- potassium barium tin iodide (K2BaSnI6) (R3, #146): DFT (r2SCAN) cell parameter a 8.697 Å, c-axis length 22.50 Å